Fe$_{7}$Ni$_{2}$, (0001)-oriented film, parent-cubic {111} orientation, thickness of about 7 Å, with replacement of the outermost iron by ruthenium | PBEsol | electron work function 4.3 eV
SrIrCuZn (No. 160), (11$\bar{2}$0) surface, thickness t = 10.7 Å | LDA | electron work function 3.8 eV
Li$_{2}$MgIn (No. 225), (110) surface, thickness t = 11.7 Å | r2SCAN+SOC | electron work function 3.8 eV
Y$_{4}$SeS$_{2}$ (No. 166), (10$\bar{1}$1) surface, thickness t = 10.0 Å | r2SCAN+D3(BJ) | electron work function 3.4 eV
V$_{9}$Ir (No. 12), (010) surface, thickness t = 6.3 Å | PBEsol | electron work function 4.9 eV
TiV$_{2}$WN$_{2}$ (No. 44), (100) surface, thickness t = 7.9 Å | PBEsol | electron work function 3.8 eV
ScCu$_{2}$Si (No. 63), (001) surface, thickness t = 6.3 Å | BEEF-vdW | electron work function 4.1 eV
VSe$_{5}$, molybdenum at the vanadium position (Mo$_{V}$) in a sheet, 1 out of 6 | HSE06 (remark: doubtful: this k-mesh is coarse for a metal) | electron work function 4.4 eV
LaAsP (No. 14), (010) surface, thickness t = 13.4 Å | HSEsol+SOC (remark: doubtful) | electron work function 3.5 eV
TiMo2Ga2 (P4/mbm), (100) surface, 16.7 Å film | r2SCAN+SOC | electron work function 4.3 eV
WP$_{2}$ (No. 12), (010) surface, thickness t = 6.3 Å | r2SCAN | electron work function 4.9 eV
LaAu$_{2}$AgAl$_{2}$ (No. 164), (11$\bar{2}$0) surface, thickness t = 11.0 Å | HSE06 | electron work function 4.0 eV